Calculated properties

Crystal  Space group  Case  Theory  Remark  Result
SiH adsorbed at the Ru/Si-terminated (110) face of CsCl-type RuSi  -  -  rev-vdW-DF2  -  d(Si_ads–Ru_surf), shortest 2.33 angstrom; nearest-neighbor distance from adsorbate Si to surface Si 2.53 angstrom; silicon–hydrogen bond length in the adsorbate 1.50 angstrom
single interstitial Cu atom in a-La$_{2}$Hf$_{2}$O$_{7}$  -  charge state +1, E$_{F}$ at midgap, averaged over the lowest-energy site of each cell  PBEsol on r²SCAN geometries  not checked against measurements; a learned potential made the glass  solution energy referenced to bulk Cu 0.88 eV; insertion energy relative to an isolated Cu atom -3.19 eV
amorphous mixed oxide of indium, gallium and zinc in the atomic proportions 1:4:1  -  O vacancy (charge +1; the missing O was bonded to 3 Ga; nearest metals Ga at 1.8 Å, Ga at 2.4 Å, Ga at 2.8 Å, Ga at 2.9 Å and Ga at 3.1 Å)  HSE06  not checked against measurements; a learned potential made the glass  excess energy over the mean of the next higher and next lower charge states (positive means never the ground state) 1.14 eV
InP (indium phosphide)  F$\bar{4}$3m  (110) antiphase boundary, with in-plane displacement from the ideal configuration, p-type, carrier density 2×10²⁰ cm⁻³  r2SCAN  not checked against measurements  fault energy per unit area 439 mJ/m²
the gas-phase reaction SiH4 → SiH3 + H  -  -  PBE0-D3(BJ)  -  d$_{reactant}$(Si-H), leaving ligand 1.484 angstrom; total Wiberg-Mayer bond index to the leaving ligand 0.98; relaxed force constant (1/compliance constant) of the scissile bond 286 N/m; sum of Bader atomic charges over the leaving ligand in the reactant -0.67 e; electronic dissociation energy with fragments kept at their geometries in the reactant 385 kJ mol⁻¹
the gas-phase protolysis SiCl(CH3)3 + N2H4 → SiCl(CH3)2(NHNH2) + CH4  -  -  PW6B95-D3(BJ)//ωB97X-D3(BJ)  -  ΔH$_{r}$(T = 298 K) -66.7 kJ mol⁻¹
model SiOCH: methylated a-SiO$_{2}$, 2.8 Si-CH$_{3}$ nm⁻², 1.4 OH nm⁻²  -  reaction FC6H4NH2 → C6H5FN* + H* (by N-H scission, opening one of the surface's Si-O bonds), surface cell area 1.45 nm², p = 10 Pa  transition-state theory on rev-vdW-DF2//r²SCAN+rVV10  this method missed its lab check on sticking probabilities; one patch of a glass that a learned potential made; the product can fall back, so it assumes a further step that takes 1 s; the slab may have a lower form  log₁₀ of the net reaction rate per surface site (s⁻¹) at 150 °C, side reactions ignored -10.7; log₁₀ of the net reaction rate per surface site (s⁻¹) at 250 °C, side reactions ignored -11.3; log₁₀ of the net reaction rate per surface site (s⁻¹) at 350 °C, side reactions ignored -11.7; log₁₀ of the net reaction rate per surface site (s⁻¹) at 450 °C, side reactions ignored -12.0
Σ17 (223) symmetric tilt CSL boundary about the [1$\bar{1}$0] axis in fcc Cu  -  -  PBEsol  the same calculation in r2SCAN missed its lab check; may depend on the cell's size  grain boundary energy per unit area 0.722 J/m2
OH-terminated α-Al$_{2}$O$_{3}$(0001) with 15.3 bridging OH nm⁻²  -  band of the bend of OH bonded to two Al and Hf (the lower in wavenumber of 2 such; 2 modes per cell) at the reacting site before the step O-H* + O-HfCl3* → (O)2HfCl2* + HCl (earlier: HfCl4 binds at O-H and loses Cl as HCl), cell area 1.4 nm²  r²SCAN+rVV10  not checked against measurements  surface-normal component of the infrared intensity per cell 10 km/mol
reaction 15/4 [AlH(CH3)2]2(g) + TiI4(g) → Al3Ti(s) + 4 Al(CH3)2I(g) + 1/2 AlH2(CH3)(g) + 13/2 CH4(g)  -  -  RPBE//rev-vdW-DF2  this method missed its lab check, putting depositions too far uphill  ΔE$_{rxn}$ (electronic) -3.54 eV; ΔG at 200 °C with each gas at 1 bar -6.99 eV; ΔG at 300 °C with each gas at 1 bar -7.76 eV; ΔG at 400 °C with each gas at 1 bar -8.50 eV
CaIrIn$_{4}$  Pmma  r2SCAN-optimized geometry with lattice parameters b < c < a  r²SCAN+SOC + Boltzmann transport with a constant mean free path  the same calculation in r2SCAN missed its lab check  apparent Hall density at T = 295 K based on the magnitude of the average R$_{H}$ 1.07 ×10²² cm⁻³; Hall mobility at 295 K normalized to a 1 nm mean free path 1.85 cm²/(V s)
SiH2(NHtBu)2 adsorbed on amorphous Si3N4 with 4.3 NH2 and 4.3 NH per nm²  -  coverage 0.43 per nm², intact  r²SCAN+rVV10 in VASP  not checked against measurements; one small patch, and a learned potential made the glass; the surface is metastable, as it has a lower form  adsorption energy E$_{ads}$ (negative = exothermic) -0.96 eV
amorphous mixed oxide of indium, gallium and zinc in the atomic proportions 2:1:1  -  Ga atom (neighbours O at 1.89, 1.92, 1.99 and 2.08 Å; H at 1.58 Å; nearest metal Zn at 2.88 Å; 1.58 Å from the defect) at an O vacancy holding two H (charge 0; as two H on metals; the missing O was bonded to 2 Ga and 1 Zn; nearest metals Ga at 1.9 Å, Zn at 1.9 Å, Ga at 2.2 Å, Ga at 2.8 Å and In at 3.6 Å)  r²SCAN ΔSCF  not checked against measurements; a learned potential made the glass; includes a lasting rearrangement of the glass  Ga 2p chemical shift in binding energy, referenced to the average of all Ga sites in the defect-free film -0.28 eV
gas-phase dissociation HfH(NMe2)2⁺ → HfH(NMe2) + NMe2⁺  -  -  ωB97M-V//ωB97X-D3(BJ)  not checked against measurements; the spin-orbit correction may lower a closed shell slightly too much; a ground state's spin is unsure; the ion is taken intact, though it has a lower isomer  D(0 K) 7.04 eV
[Ru(OH)$_{2}$(H$_{2}$O)$_{4}$]⁺(aq)/[Ru(OH)$_{2}$(H$_{2}$O)$_{4}$](aq) half-cell  -  -  PBE0-D3(BJ)/SMD//B3LYP-D4 with 12 explicit outer waters  the method's mean absolute error on like measurements is 0.19 V  standard electrode potential relative to the standard hydrogen electrode (SHE) -0.70 V
clean Mo(110)  -  Mo(CO)6 adsorbed on a full inhibitor layer of ethanol (bound by EtOH → C2H5O* + ½ H2; 5.9 per nm²), 1.54 nm² supercell  r²SCAN+rVV10  -  nearest-neighbor distance from the molecule's C to inhibitor H 2.65 angstrom; height of the precursor Mo atom above the topmost heavy atom of the undisturbed layer 3.6 angstrom; net QTAIM (Bader) charge of the adsorbed species -0.14 e
V_O + N near the interface of a-Al$_{2}$O$_{3}$ on a-InGa$_{3}$Zn$_{2}$O$_{8}$  -  2.6 Å deep in a-InGa$_{3}$Zn$_{2}$O$_{8}$, measured from interface 1  HSE06  one site in one model; includes a wider rearrangement of the stack; a lower structure may be missing; not checked against measurements  reaction energy of passivation with N$_{2}$ as the atomic reservoir, E$_{F}$ at midgap of amorphous InGa$_{3}$Zn$_{2}$O$_{8}$ (negative if exothermic) 2.02 eV; passivation energy relative to NH$_{3}$ less 3/2 H$_{2}$, E$_{F}$ at midgap of amorphous InGa$_{3}$Zn$_{2}$O$_{8}$ (negative if exothermic) 3.13 eV
H-covered Si(100)-p(2×1) with all dimers doubly occupied (one H per dimer Si)  -  C atom (in C5H13AlO; bonded to H, O and 2 C) of reacted AlMe2(OiPr) (inserted into a surface Si-Si bond), adsorption density 0.85 nm⁻²  r²SCAN ΔSCF on r²SCAN+rVV10 geometries  not checked against measurements; other products may be lower  initial-state part of the C 1s shift (relative to C bonded to H, O and 2 C in gaseous AlMe2(OiPr)) 1.50 eV
CrB-type tantalum monoboride  -  r²SCAN geometry, c < a < b setting  PBEsol  -  product of bulk resistivity and electron mean free path for current along a, with constant mean free path 18.7 ×10⁻¹⁶ Ω m²; ρ₀λ product along b (constant mean free path approximation) 12.8 ×10⁻¹⁶ Ω m²; product of bulk resistivity and electron mean free path for current along c, with constant mean free path 12.7 ×10⁻¹⁶ Ω m²; ρ$_{0λ}$ from the directionally averaged conductivity in the constant-mean-free-path approximation 14.3 ×10⁻¹⁶ Ω m²
4H-silicon carbide  P6$_{3}$mc  Ni at the Si position (Ni$_\text{Si}$), at a hexagonal (h) Si lattice site, total spin moment 2 μB in the 0 charge state and 3 μB in the -1 charge state  HISS  such values missed their lab check  PL FWHM (0 K, electron capture, initial charge 0) 0.36 eV; full width at half maximum of the emission band at 0 K for hole capture at charge -1 0.35 eV
amorphous HfO2 with 6.7 OH per nm²  -  reaction O-H* + Hf(MeCp)2Me2 → O-Hf(MeCp)Me2* + MeCpH (Hf(MeCp)2Me2 = dimethylbis(methylcyclopentadienyl)hafnium) at a full inhibitor layer of butanethiol (bound by BuSH + OH* → C4H9S* + H2O; 3.3 per nm²), less one molecule per cell,, 1.19 nm² cell  ωB97M-V//r²SCAN+rVV10  not checked against measurements; one patch of a glass that a learned potential made  ΔE$_{r}$ for forming the adsorbed products from the non-interacting reactants -0.99 eV
amorphous indium zinc oxide with an atomic In:Zn ratio of 1:3  -  Zn atom (bonded to 4 O; 3.74 Å from the defect) at interstitial H (charge +1; as a hydroxyl; nearest metals Zn at 2.3 Å, Zn at 2.4 Å, Zn at 2.5 Å, Zn at 2.6 Å and Zn at 2.7 Å)  r2SCAN  such values missed their lab check; a learned potential made the glass  C_Q(⁶⁷Zn) 15.7 MHz; asymmetry η$_{Q}$ of the quadrupole coupling tensor 0.40
HBr-covered MgO(100) (5.7 HBr/nm², initially bare)  -  removal of one surface atom as H2O(g), 1.41 nm² surface cell  rev-vdW-DF2//r²SCAN+rVV10  not checked against measurements; a rebuilt layer, which a real surface needn't reach; an upper bound  minimum removal energy over the sites sampled, any ligands coming from the surface 1.89 eV
La4RuCd  F-43m  r2SCAN structure  HSE06 + Boltzmann transport with a constant mean free path  not checked against measurements  transverse Lorentz-force magnetoresistance Δρ/ρ (mean over three axes, B × MFP = 100 T nm) 6.4 %; transverse Lorentz-force magnetoresistance Δρ/ρ (mean over three axes, B × MFP = 1000 T nm) 150 %; orbital Δρ/ρ (B ∥ I, three-axis average, Bℓ = 100 T nm) 3.0 %; orbital Δρ/ρ (B ∥ I, three-axis average, Bℓ = 1000 T nm) 31 %
CuAl (110) surface  C2/m  outer planes as cut: Al/Al/Al/Cu at depths of 0.0/0.5/0.9/1.4 Å, axes: 12.1 × 4.1 × 6.9 Å  RPBE//rev-vdW-DF2  not checked against measurements; the surface reconstructs far from this termination  workfunction 4.2 eV
product complex for the gas-phase ligand-exchange reaction MoCl$_{4}$ + AlH$_{3}$ → MoHCl$_{3}$ + AlH$_{2}$Cl  -  S = 1  PW6B95-D3(BJ)//ωB97X-D3(BJ)  not checked against measurements  298 K enthalpy referenced to the isolated reactants -165.2 kJ mol⁻¹
InGaZnO$_{4}$ (IGZO)  P2/m  Se at the O position (Se$_\text{O}$), Ga and Zn ordered in rows, charge +1, spin 1/2, on the O site with 2 Ga and 2 Zn at a mean 2.03 Å, about Cs symmetry, nucleus: O with 1 Ga at 1.86 Å and 2 Zn at 1.97 to 1.99 Å, 2.83 Å from the atom with the most spin, mean of 2 alike  r²SCAN on HSE06 geometries  this charge is never the stable one  ¹⁷O quadrupolar coupling constant C$_{Q}$ 4.06 MHz; atomic spin population (Voronoi partitioning) 0.096 electrons
an adatom of S on the S face on free-standing monolayer WSSe (Janus 2H)  -  -  r²SCAN+rVV10  the carrier is lower when delocalised; such values missed their lab check  charge-state transition level (-/0) referenced to the VBM 2.24 eV; charge-state transition level (-/0) under the CBM -0.39 eV; ε(0/-1) − E$_{vac}$ -3.42 eV
HfSn$_{2}$  P6$_{2}$22  DFT-r2SCAN optimised crystal structure  r²SCAN + Boltzmann transport with a constant relaxation time  this method missed its lab check on Hall coefficients for a constant mean free path; the mean Hall coefficient's sign depends on the scattering that is assumed  ordinary R$_{H}$ at 295 K (H ∥ a, low-field limit, negative if electron-like) -1.74 ×10⁻¹⁰ m³/C; normal Hall coefficient at 295 K in a weak magnetic field parallel to c (negative for n-type conduction) -0.769 ×10⁻¹⁰ m³/C; ordinary Hall effect (OHE) coefficient averaged over orientations at 295 K (weak field, negative for electrons) -1.41 ×10⁻¹⁰ m³/C
third activated complex of the reaction in which an aqueous HF$_{2}$⁻ ion breaks the silicon–germanium bond of the SiGe model compound SiH$_{2}$(OH)-Ge(SiH$_{3}$)$_{3}$  -  3 further explicit waters, etchant at 1 mol/L, associative path; at this point: H transfer  B3LYP-D4/C-PCM  -  distance between the central Si and the leaving Ge 4.125 angstrom; modulus of the imaginary frequency ω$_{i}$ 1430 1/cm
gaseous Co(allyl)(CO)2  -  name: (allyl)dicarbonylcobalt  B2GP-PLYP-D3(BJ)//ωB97X-D3(BJ)  not checked against measurements; spin-contaminated  vertical detachment energy (VDE) of the anion 1.55 eV
antiperovskite La$_{3}$AlN  -  DFT-r2SCAN optimised crystal structure  PBEsol  without dispersion, so weakly bound layers or chains may lie too far apart  G/A (ballistic) across (001) 0.366 ×10¹⁵ S/m²; G/A (ballistic) across (110) 0.387 ×10¹⁵ S/m²; G/A (ballistic) across (111) 0.400 ×10¹⁵ S/m²